[r²SCAN on HSE06 geometries] wurtzite gallium nitride, Ti in an interstitial position, charge +3, spin 1/2, about Cs symmetry, nucleus: Ga with 4 N at 1.93 to 2.05 Å, 4.2 Å from the atom with the most spin, mean of 2 alike (remark: the isotropic part lacks core polarization; in a test radical the isotropic part was over 25% off the all-electron value): ⁶⁹Ga isotropic hyperfine coupling = -3.29 MHz, Ga-69 dipolar hyperfine constant A_dip (A∥ = A_iso + 2A_dip) = -0.37 MHz
[DD-PBE0 on HSE06 geometries] β-gallium oxide (space group C2/m, monoclinic), complex formed by a Ga-site vacancy and a Ti-for-Ga substitution, charge 0, spin 1, on the Ga site with 4 O at a mean 1.84 Å and the Ga site with 4 O at a mean 1.84 Å, about C2h symmetry, nucleus: Ga with 4 O at 1.83 to 1.86 Å, 4.28 Å from the atom with the most spin, mean of 2 alike (remark: the isotropic part lacks core polarization): ⁶⁹Ga isotropic hyperfine coupling = -1.92 MHz, Ga-69 dipolar hyperfine constant A_dip (A∥ = A_iso + 2A_dip) = 0.15 MHz